Simulation summary

MoAs2 (100) surface [C2/m], 3.9 Å thick film by LDA -> work function 4.66 eV
CuO (101) surface [P42/mmc], 7.6 Å thick film by PBEsol -> surface energy 0.78 J/m²
PtAuIn4 (11-20) surface [R-3m], 9.3 Å thick film by PBE -> average distance from each atom to its closest neighbor 2.787 Å, vertical distance between the film's topmost and bottommost nuclei 7.329 Å, separation of the closest pair of atoms 2.754 Å
ordered In0.25Ga0.75Sb [Amm2] by PBEsol+D3 (remark: doubtful) -> Voigt–Reuss–Hill shear modulus 25.47 GPa, isotropic Young's modulus in the Voigt–Reuss–Hill (VRH) scheme 65.68 GPa, νH 0.289, estimated Vickers hardness (empirical correlation) 3.847 GPa
Heusler FeCo2In [Fm-3m], (110) surface, 4.2 Å film by PBEsol -> near-Fermi-level density of states (DOS, window half-width ≈ 0.2 eV) 1.275 states/eV per atom, near-EF spin polarization -55.53 %, largest local spin magnetic moment μ_spin 2.640 Bohr magnetons
In2Ga2AsP3 [Fmm2] by PBEsol -> ρ 4.788 g/cm³, average distance from each atom to its closest neighbor 2.428 Å, unit cell dimension a 8.039 Å, cell parameter along the b axis 8.067 Å, lattice parameter c 11.49 Å, average bond length from P to its 4 closest atoms 2.457 Å
ordered In0.75Ga0.25Se [Cm], 2D sheet, layer number N = 1 by PBE+D3(BJ) (remark: doubtful) -> VBM depth below vacuum 6.00 eV
MgAl2S4 [Pnma], neutral Al-on-Mg antisite, 28-atom cell, from the pure elements by MACE-MPA-0 (machine-learned potential) -> formation energy E_f 1.44 eV
Si5GeC6 [P31m] by GFN1-xTB (tight binding) -> computed energy band gap 1.29 eV
C54 TiSi2 [Fddd], under -3% of biaxial strain in the (010) plane by PBEsol -> near-Fermi-level density of states (DOS, window half-width ≈ 0.4 eV) 0.342 states/eV per atom
NbP (110) surface [I41md], 4.7 Å thick film by PBE -> average distance from each atom to its closest neighbor 2.498 Å, vertical distance between the film's topmost and bottommost nuclei 3.802 Å, separation of the closest pair of atoms 2.462 Å
InAu2Bi (11-20) surface [P-6m2], 6.6 Å thick film by PBEsol -> average distance from each atom to its closest neighbor 2.794 Å, vertical distance between the film's topmost and bottommost nuclei 4.735 Å, separation of the closest pair of atoms 2.720 Å